formula & system & functional & remark & core-level Hf 4f7/2 binding energy (from the vacuum level of the adsorbate-free surface, calibrated to one measured line) [eV] \\
\hline
clean m-HfO$_2$($\bar{1}$11) & surface Hf atom (bonded to 5 O, and to F of the adsorbate; 1.4 Å below the adsorbate-free surface's top heavy atom) beside reacted XeF2 (split into Xe (on Hf) and 2 × F (on Hf)), θ = 0.76 nm⁻² & PBEsol ΔSCF on r2SCAN+rVV10 geometries & its lab check passed, but had no case like this; its calibration, in a metal, may not carry over; other products may be lower; less sure for a transition metal in a compound & 21.32 \\
α-cristobalite SiO$_2$(101) surface with 4.9 single silanol groups per nm² & Hf atom (in C3H11HfO6Ti; bonded to 4 O, and to 2 O of the surface) of the adsorbed product of the step Hf-O-H* + Ti(OMe)4 → Hf-O-Ti(OMe)3* + MeOH (earlier: HfCl4 binds at O-H and loses Cl as HCl, then H2O replaces the grafted group's Cl with OH, releasing HCl (three times)), θ = 0.61 nm⁻² & PBEsol ΔSCF on r2SCAN+rVV10 geometries & its lab check passed, but had no case like this; its calibration, in a metal, may not carry over; the product may have lower forms; less sure for a transition metal in a compound & 22.08 \\